Simulation summary

Si-N cleavage by F⁻(aq) + NH$_{4}$⁺(aq) in Si(NH$_{2}$)$_{3}$-N(SiH$_{3}$)$_{2}$ (SiN cluster model) (microsolvated by 3 additional H2O, c(preassociated etchant) = 1 mol/L, associative path) was studied in r²SCAN-D4/SMD//B3LYP-D4 (remark: this method missed its lab check), where its Gibbs energy of the reactant complex relative to the separated reactants (25 °C) equals 15.5 kJ/mol, its Gibbs energy of the first transition state relative to the separated reactants (Si-O forms and H transfer, 25 °C) equals 54.2 kJ/mol, its Gibbs energy of the first intermediate relative to the separated reactants (adduct, 25 °C) equals -1.3 kJ/mol, its Gibbs energy of the second transition state relative to the separated reactants (H transfer, 25 °C) equals 3.1 kJ/mol, its Gibbs energy of the second intermediate relative to the separated reactants (adduct, 25 °C) equals -22.8 kJ/mol and its Gibbs energy of the third transition state relative to the separated reactants (Si-F forms, 25 °C) equals 20.3 kJ/mol. Within transition-state theory on r²SCAN+rVV10, the reaction O-H* + Ru(tmm)(CO)3 → O-Ru(CO)3(tmm·H)* (Ru(tmm)(CO)3 = tricarbonyl(trimethylenemethane)ruthenium) at a full inhibitor layer of benzotriazole (bound by benzotriazole + OH* → C6H4N3* + H2O; 2.1 per nm²) on a-SiO$_{2}$ with a surface OH coverage of 4.1 per nm² (A = 1.45 nm², P = 10 Pa) (remark: not checked against measurements; one patch of a glass that a learned potential made; the slab has a lower form; with estimated vibrations) is found to have a log10 of the prefactor of the reaction from the adsorbed state in s⁻¹ (250 °C) of 11.9 and a log10 of the rate constant of the reaction from the adsorbed state in s⁻¹ (250 °C) of -1.3. electron-impact ion-pair formation of Cr⁺ and S⁻ from gas-phase CrS was studied in r²SCAN-D4//ωB97X-D3(BJ) (remark: not checked against measurements), where its thermochemical threshold energy at 0 K equals 8.58 eV. a free-standing (110) film of 8 cation layers cut from polar orthorhombic (Pca21) Hf0.5Zr0.5O2 (polar axis c, Hf and Zr in alternate planes, with 5 H2O taken up on each face per 37 Å² cell) was studied in r²SCAN+rVV10 (remark: not checked against measurements), where its change from the bulk in the spacing between cation layers 1 and 2 (counted from the surface, mean of both faces) equals 2.3 %, its change from the bulk in the spacing between cation layers 2 and 3 (counted from the surface, mean of both faces) equals -1.1 %, its change from the bulk in the spacing between cation layers 3 and 4 (counted from the surface, mean of both faces) equals 1.6 % and its change from the bulk in the spacing between cation layers 4 and 5 (counted from the surface, mean of both faces) equals -0.8 %.